Calculated properties

With r²SCAN, we obtain for MnFe4 (space group I4/m) a shear modulus of 64.0 GPa, a Young's modulus of 168 GPa, a Poisson ratio of 0.31, a density of 7.47 g/cm³, a hydrostatic bulk modulus of 147 GPa and a universal anisotropy index of 1.9.